With DFT-PBEsol, we obtain for Ga on the Pt site (next to 4 Au and 8 Pt) in intermetallic CrPt$_{6}$Au [P4/mmm] (1-in-24 replacement) a DOS within ~0.4 eV of E$_{F}$ of 1.004 states/eV per atom, a spin polarisation in the vicinity of the Fermi level of 32.49 % and a largest on-site spin moment of 2.202 Bohr magnetons.
Calculations on a neutral In-site vacancy in intermetallic Y$_{6}$PtIn$_{2}$ [P-62m] (27-atom simulation cell) with HISS yield a DOS within ~0.4 eV of E$_{F}$ of 0.987 states/eV per atom.
With AM05, we obtain for a neutral Mg interstitial in Mg14InBi [P4/mmm] (32-atom cell) a DOS within ~0.4 eV of E$_{F}$ of 0.413 states/eV per atom.
Calculations on a neutral Mo-on-Nb antisite (site 2 of 2) in tantalum niobium molybdenum sulfide (TaNb$_{2}$MoS$_{8}$) [Pmm2] (24-atom simulation cell) with r2SCAN+D3(BJ) yield a DOS within ~0.4 eV of E$_{F}$ of 0.511 states/eV per atom.
With hybrid DFT (HSE06), we obtain for tungsten aluminum selenide (W$_{4}$AlSe$_{8}$) [F-43m] a DOS within ~0.4 eV of E$_{F}$ of 0.547 states/eV per atom.
Calculations on a neutral Xe interstitial in LaOs2B2 [Fddd] (30-atom cell) with SG4 yield a DOS within ~0.4 eV of E$_{F}$ of 0.346 states/eV per atom.
Calculations on Ca$_{3}$La$_{6}$BC$_{2}$Sn$_{3}$ [C2/m] with DFT-PBEsol yield a DOS within ~0.4 eV of E$_{F}$ of 0.472 states/eV per atom and a mixing energy relative to CaLa$_{2}$CSn and CaLa$_{2}$BSn in the P4/mmm structure of 4.874 meV per atom.
Calculations on a neutral N-site vacancy (site 4 of 4) in AlGa$_{2}$N$_{2}$As [Pm] (24-atom simulation cell) with hybrid DFT (HSE06) yield a DOS within ~0.4 eV of E$_{F}$ of 0.098 states/eV per atom.
With DFT (LDA), we obtain for I on the Te site in Y$_{4}$C$_{2}$Te [P2$_{1}$/m] (1-in-4 replacement) a DOS within ~0.4 eV of E$_{F}$ of 0.520 states/eV per atom.
Calculations on cubic Laves phase Ni$_{2}$Sc with WC yield a DOS within ~0.4 eV of E$_{F}$ of 0.817 states/eV per atom.
Calculations on Ta$_{9}$As$_{2}$Te$_{16}$ [P1] (two solute atoms near each other) with r2SCAN+D3(BJ) yield a DOS within ~0.4 eV of E$_{F}$ of 0.390 states/eV per atom.
With r2SCAN+rVV10, we obtain for yttrium nickel boride (YNiB$_{4}$) [I4/mmm] a DOS within ~0.4 eV of E$_{F}$ of 0.250 states/eV per atom.
With DFT (LDA), we obtain for intermetallic MgLa$_{2}$Zn$_{4}$In$_{3}$ [C222] a DOS within ~0.4 eV of E$_{F}$ of 0.384 states/eV per atom.
With DFT-PBEsol, we obtain for a neutral Ni-site vacancy in intermetallic TaRhNi$_{4}$ [F-43m] (24-atom simulation cell) a DOS within ~0.4 eV of E$_{F}$ of 1.231 states/eV per atom.
Calculations on niobium rhodium arsenide (NbRhAs$_{2}$) [Pnma] with HISS yield a DOS within ~0.4 eV of E$_{F}$ of 0.337 states/eV per atom.
With SCAN, we obtain for As on the Ge site (4-fold site) in strontium silver gallium germanide (Sr$_{2}$AgGa$_{4}$Ge$_{3}$) [C222] (1-in-9 replacement) a DOS within ~0.4 eV of E$_{F}$ of 0.313 states/eV per atom.